Q: What does ωB97X-D3(BJ) give for gaseous Mo(CO)5(PH3) (name: pentacarbonyl(phosphine)molybdenum)?
A: The largest C–Mo–P bond angle is 180 deg.

Task: estimate the ωB97X-D3(BJ) result for gaseous Mo(CO)5(PH3)⁺ (doublet, cation of: pentacarbonyl(phosphine)molybdenum).
Answer: largest C–Mo–P bond angle 178 deg

Q: What does ωB97X-D3(BJ) give for gaseous Mo(CO)5(PMe3)⁺ (doublet, cation of: pentacarbonyl(trimethylphosphine)molybdenum)?
A: The largest C–Mo–P bond angle is 175 deg.